First-principles data

[PBEsol] G-phase Al12Mn (remark: without LO-TO splitting): highest zone-center phonon frequency = 377 cm⁻¹